DFT results

We ran r2SCAN+rVV10 on tetragonal SrPbW₂O₈ (I-4) and found that its conduction-band effective mass is 1.35 m_0.

We ran PBEsol+DMFT on tetragonal Sc₅Co₄Ga (P4/mmm) (+0.8% uniaxial strain parallel to [100]) and found that its highest long-lived on-site d-electron moment in the paramagnetic (PM) phase is 0.252 μB, its highest instantaneous on-site magnetic moment of the d electrons is 1.429 μB and its QP mass enhancement is 1.450.